Ti$_{2}$CuPdGa$_{2}$ (P$\bar{6}$m2) was studied in DFT-r2SCAN, where its density equals 7.596 g/cm³, its mean distance to the nearest neighbour equals 2.576 Å, its lattice constant a equals 4.306 Å, its lattice constant c equals 5.516 Å and its mean distance from the Cu site to its 11 nearest neighbours equals 2.730 Å.

NbAu2Zn3 (P4/mmm) was studied in r2SCAN+rVV10, where its formation energy equals -0.17 eV/atom.

Experimentally, LuTlTe2 (R-3m) has a density of 7.73 g/cm³ (α-NaFeO2 type, X-ray density) and a = 4.41, c = 24.26 Å (α-NaFeO2 type). LuTlTe$_{2}$ (R$\bar{3}$m) was studied in DFT-PBEsol, where its density equals 8.227 g/cm³, its mean distance to the nearest neighbour equals 3.105 Å, its lattice constant a equals 4.297 Å, its lattice constant c equals 24.03 Å and its mean distance from the Te site to its 3 nearest neighbours equals 3.014 Å.

NaGeAs (R3m) was studied in DFT-PBEsol (remark: doubtful: two programs disagree under PBEsol), where its lattice thermal conductivity along the c axis at 300 K equals 1.830 W/(m K).

NaSr$_{2}$InI$_{5}$Br (P1) was studied in MACE-MPA-0 (machine-learned potential), where its transverse speed of sound in a polycrystal equals 1.123 km/s and its elastic Debye temperature equals 105.6 K.

MoCd4 (Im-3m) (on the lattice of MoIn4) was studied in WC, where its magnetic moment equals 0.42 μB/atom.

BaMoF$_{6}$ (R$\bar{3}$) was studied in PET-OMat-S (machine-learned potential) (remark: doubtful), where its lowest optical phonon at the zone centre (negative if imaginary) equals 36.68 cm⁻¹.

Within DFT-PBEsol, WVRh$_{6}$ (P$\bar{6}$m2) is found to have a density of states within about 0.2 eV of the Fermi level of 0.633 states/eV per atom, a shear modulus (Hill average) of 157.4 GPa, a Young's modulus (Hill average) of 402.8 GPa, an elastic constant C11 of 525.9 GPa, an elastic constant C12 of 191.8 GPa and an elastic constant C13 of 181.2 GPa.

Within DFT (LDA), PdCo$_{2}$Sn$_{4}$ (R$\bar{3}$m) (remark: doubtful: it includes the strain energy of another functional's geometry) is found to have a formation energy of -0.24 eV/atom.

Within optB86b-vdW+SOC, Fe3Zn (Cmmm) (remark: doubtful) is found to have a magnetic moment of 0.65 μB/atom.

Within DFT-HSE06, SrPd2SiSb (I4mm) (remark: without LO-TO splitting) is found to have a highest zone-center phonon of 269 cm-1.

Within DFT-HSE06, GaAlN$_{2}$ (P$\bar{4}$m2) (at 2.5 GPa) is found to have a theoretical smallest direct gap of 4.176 eV.